* Ti$_3$SnS$_8$, 2D slab: HSEsol electron affinity 6.24 eV
* Sn$_4$S$_5$Se$_3$, 2D slab, uniaxially strained in-plane by +1%, normal to a shortest lattice vector, remaining dimensions unchanged: DFT (LDA) (remark: doubtful) electron affinity 5.40 eV
* InCr3O4Cl4, sheet, +1.5% biaxial strain in its plane: DFT-PBE (remark: doubtful) electron affinity 4.74 eV
* AuHO$_2$, 2D slab, uniaxial ε = -0.75% along the shortest lattice translation: DFT-PBEsol (remark: doubtful) electron affinity 5.08 eV
* Hf$_2$ZrS$_4$Se$_2$, 2D slab, uniaxial ε = +3.2% along the shortest lattice translation: DFT-PBE electron affinity 5.06 eV
* GeSb$_2$S$_4$, 2D slab: PBE0@PBE (remark: doubtful) electron affinity 4.48 eV
* AsSbSe2Te, sheet: DFT-PBEsol electron affinity 4.77 eV
* HfSSe, sheet: DFT-r2SCAN (remark: doubtful) electron affinity 4.91 eV
* MoSTe, 2D slab, +3% in-plane biaxial strain: DFT-PBEsol (remark: doubtful) electron affinity 3.75 eV
* GaSbSTe$_2$, 2D slab: DFT-PBE (remark: doubtful) electron affinity 5.49 eV
* GeS, 2D slab, +1% in-plane biaxial strain: DFT-PBEsol (remark: doubtful: it relaxed to a cell whose proportions differ from the given one's by over 8%) electron affinity 3.32 eV
* GeBi$_2$Te$_4$, 2D slab, uniaxial strain ε$_{yy}$ = -0.5%, y in-plane and ⊥ shortest lattice vector: HSE06@PBE (remark: doubtful) electron affinity 4.10 eV
* TiSSe, 2D slab, in the unit cell of SnSSe: HSEsol (remark: doubtful) electron affinity 5.10 eV
* SnSb$_2$Te$_4$, 2D slab, uniaxial strain ε$_{yy}$ = +3%, y in-plane and ⊥ shortest lattice vector: DFT (LDA) electron affinity 4.74 eV
* HfSnS$_4$, 2D slab: optB88-vdW electron affinity 6.62 eV
* PbO, sheet: DFT (LDA) (remark: doubtful: the cell isn't fully relaxed) electron affinity 2.34 eV